First-principles data

r²SCAN run on intermetallic LaAu2Sn (R-3m), lattice parameters set to UAu2Sn values finished: D(E) averaged from about 0.4 eV below to about 0.4 eV above E_F = 0.348 states/eV per atom